{"compound": "Tb5Ag2Sb", "space_group": "No. 69", "system": "(101) slab", "method": "r2SCAN+rVV10", "remark": "perhaps lowered by a distortion", "surface energy σ [J/m2]": 1.14}
{"compound": "neodymium monosilicate", "space_group": "No. 15", "system": "(11-1) slab", "method": "r2SCAN meta-GGA", "surface energy σ [J/m2]": 1.11}
{"compound": "Ta6BCN", "space_group": "No. 149", "system": "(10-10) slab", "method": "r2SCAN meta-GGA", "surface energy σ [J/m2]": 3.34}
{"compound": "tribarium silicate", "space_group": "No. 140", "system": "(100) slab", "method": "r2SCAN meta-GGA", "surface energy σ [J/m2]": 0.78}